Computed values

Crystal; Case; Theory; Remark; Result
Si(100)-(2×1), with one H on each dimer atom; "etch step (*Si)2(*SiH)SiF + HF(g) + H2O(g) → (*Si)2SiF2 + *SiH2 + H2O(g) (HF breaking the Si-Si dimer bond, with H2O as the proton's relay; biaxially strained by -2%), 1.14 nm² cell"; RPBE//r2SCAN+rVV10; not checked against measurements; "energy of co-adsorption of both molecules prior to reaction (exothermic negative) -0.30 eV; E(separated products) − E(separated reactants) -0.89 eV; final-state energy relative to the separated reactants (products still adsorbed) -0.83 eV; energy required to desorb the volatile reaction product -0.06 eV"
a-SiO2 with 4.1 OH/nm²; "etch step (*O)2SiF2 + HF(g) + H2O(g) → (*O)SiF3 + *OH + H2O(g) (HF breaking the Si-O back bond, with H2O as the proton's relay; once the site has reacted with 1 HF), at a site where one Si atom starts bonded to F at 1.57, F at 1.58, O at 1.59, O at 1.61 Å, 1.45 nm² cell"; r2SCAN+rVV10; "not checked against measurements; one patch of a glass that a learned potential made; one site of one small amorphous model; the surface is metastable, as it has a lower form"; "E_ads of both molecules together before reaction (negative if bound) -1.42 eV; E_rxn, isolated reactants to isolated products -0.66 eV; E(adsorbed products) − E(separated reactants) -1.20 eV; energy of the desorbed gaseous product relative to its adsorbed state 0.53 eV"
Si0.5Ge0.5(100)-2×1 capped with one H per dimer atom; etch step (*Ge)(*GeH)(*Si)SiF + HF(g) + H2O(g) → (*Ge)(*Si)SiF2 + *GeH2 + H2O(g) (HF breaking the Si-Ge dimer bond, with H2O as the proton's relay), at a site where one Si atom starts bonded to F at 1.61, Si at 2.36, Ge at 2.39, Ge at 2.45 Å, 1.22 nm² cell; RPBE//r2SCAN+rVV10; "not checked against measurements; one random arrangement of the alloy"; "E_ads of both molecules together before reaction (negative if bound) -0.25 eV; E_rxn, isolated reactants to isolated products -0.93 eV; E(adsorbed products) − E(separated reactants) -0.89 eV; energy of the desorbed gaseous product relative to its adsorbed state -0.04 eV"
amorphous Si3N4 with 4.3 NH2 and 4.3 NH per nm²; etch step (*N)3SiF + HF(g) + H2O(g) → (*N)2SiF2 + *NH + H2O(g) (HF breaking the Si-N back bond, with H2O as the proton's relay), at a site where one Si atom starts bonded to F at 1.59, N at 1.73, N at 1.76, N at 1.78 Å, 1.16 nm² cell; HSE06-D3(BJ)//r2SCAN+rVV10; "not checked against measurements; one patch of a glass that a learned potential made; one site of one small amorphous model; the surface is metastable, as it has a lower form"; "E_ads of both molecules together before reaction (negative if bound) -1.47 eV; ΔE_rxn (separated reactants → separated products, most favourable site found) -1.93 eV"
aminated monoclinic HfO2(001) surface carrying 3.8 μ-NH2 and 3.8 μ-OH groups per nm²; etch step *Hf + *OH + HCl(g) + H2O(g) → *Hf-Cl + H2O(g) + H2O(g) (HCl turning OH into H2O, with H2O as the proton's relay), 1.06 nm² cell; rev-vdW-DF2//r2SCAN+rVV10; "not checked against measurements; the surface is metastable, as it has a lower form"; "E_ads of both molecules together before reaction (negative if bound) -0.72 eV; ΔE_rxn (separated reactants → separated products, most favourable site found) 0.70 eV"